According to EV93, neutral H in an interstitial position in cubic Sc₃InS [Pm3̄m] (40-atom cell) has a density of states within about 0.4 eV of the Fermi energy of 0.608 states/eV per atom.